Crystal  System  Functional  Remark  Principal ¹⁷O hyperfine value (smallest in size) [MHz]  Principal ¹⁷O hyperfine value (middle in size) [MHz]  Principal ¹⁷O hyperfine value (largest in size) [MHz]  Core-polarization part of the isotropic ¹⁷O hyperfine coupling [MHz]
monoclinic zirconia  vanadium-for-Zr substitution, charge +2, spin 1/2, about C1 symmetry, nucleus: O with 1 V at 1.71 Å and 2 Zr at 2.28 to 2.45 Å, 2.6 Å from the atom with the most spin  HSE06 hybrid DFT  a lower, rearranged state exists  -0.17  -0.78  -13.3  3.50